First-principles data

At the r2SCAN+rVV10 level, La₈SnSb₅ in I4̄ shows a formation energy of -1.27 eV per atom.